AlH$_{2}$I* → AlHI* + H* step on the Al-terminated γ-TiAl(110) slab by harmonic transition-state theory on optB88-vdW//rev-vdW-DF2 (remark: the same calculation in rev-vdW-DF2 missed its lab check on barriers) -> log₁₀(k_−1/s⁻¹), reverse step, per site with θ = 1 for each reacting adsorbate, T = 300 °C 9.1, log10 of the reaction probability per incident gas molecule at 300 °C 0.0
gas-phase reaction TaF5(AsH3) → TaF5 + AsH3 by a collision-limit estimate on r2SCAN-D4//PBE0-D3(BJ) (remark: not checked against measurements; at the collision or kT/h limit) -> log₁₀ of the upper-bound high-pressure-limit rate coefficient in s⁻¹ at 200 °C 13.0
gas-phase ligand exchange Rh(acac)(cod) + Al(CH3)3 → Rh(CH3)(cod) + Al(acac)(CH3)2, acac: acetylacetonate, cod: 1,5-cyclooctadiene by r2SCAN-D4//ωB97X-D3(BJ) (remark: not checked against measurements; one step's saddle wasn't found in DFT) -> relative enthalpy ΔH of the singlet TS in step 2 of 2 at 298 K (separated reactants as zero) -81.1 kJ/mol
interstitial O in a stack of orthorhombic Hf0.5Zr0.5O2 between TiN(111) electrodes, distance to the outermost electrode plane 1.2 Å, interface 2, sheet density 6.3×10¹³ cm⁻² by GGA-PBEsol (remark: one site in one model; not checked against measurements) -> formation energy with the electron reservoir at the electrode Fermi level and O$_{2}$ molecules as the atomic reservoir -5.44 eV